## a-InGaZnO4 functionalized with OH at 6.9 groups/nm², surface Ga atom (bonded to 4 O, and to C of the adsorbate; 0.9 Å below the adsorbate-free surface's top heavy atom) beside intact adsorbed InCp, coverage 0.86 per nm²
HSE06 ΔSCF on r2SCAN+rVV10 geometries results
remark: its lab check passed, but had no case like this; one small patch, and a learned potential made the glass; the surface is metastable, as it has a lower form; partly dissociated, with a bond stretched by over 18%; its calibration, in a metal, may not carry over
core-level Ga 2p3/2 binding energy (from the vacuum level of the adsorbate-free surface, calibrated to one measured line): 1121.92 eV